{"formula": "GaVO2", "sg": "R-3m", "xc": "r²SCAN", "mean nearest-neighbor separation [Å]": 2.003}
{"formula": "W2CSi", "sg": "Pmc21", "case": "in the unit cell of Ti2CSi", "xc": "r²SCAN", "mean nearest-neighbor separation [Å]": 2.129, "W-site bond distance averaged over the first neighbor shell [Å]": 2.565}
{"formula": "BaWF6", "sg": "R-3m", "xc": "r²SCAN", "mean nearest-neighbor separation [Å]": 2.055, "mean distance between the tungsten site and the 6 closest atoms [Å]": 1.952}
{"formula": "AuCuSb", "sg": "F-43m", "case": "on the lattice of AuSnSb", "xc": "r²SCAN", "mean nearest-neighbor separation [Å]": 2.940, "mean distance between the copper site and the 4 closest atoms [Å]": 2.940}
{"formula": "full-Heusler GaMnCo2", "case": "uniaxial ε_[110] = +1.6%, ε⊥ = 0", "xc": "r²SCAN", "mean nearest-neighbor separation [Å]": 2.458, "distance from gallium to the closest atom in its first coordination shell [Å]": 2.458, "distance from Ga to its farthest first-shell neighbor [Å]": 2.484}
{"formula": "Ti2HfSiO8", "sg": "Imm2", "case": "in the unit cell of HfTi2GeO8", "xc": "HSE", "mean nearest-neighbor separation [Å]": 1.882, "mean distance between the silicon site and the 6 closest atoms [Å]": 1.844}
{"formula": "Ga3P2As", "sg": "P3m1", "case": "(0001)-plane biaxial strain: +3%, cell clamped out of plane", "xc": "r²SCAN", "mean nearest-neighbor separation [Å]": 2.405, "distance from arsenic to the closest atom in its first coordination shell [Å]": 2.467, "distance from As to its farthest first-shell neighbor [Å]": 2.471}
{"formula": "MoPd3", "sg": "P63/mmc", "xc": "r²SCAN", "mean nearest-neighbor separation [Å]": 2.696, "cell length a [Å]": 5.476, "length of lattice vector c [Å]": 4.580, "mean distance between the palladium site and the 12 closest atoms [Å]": 2.764}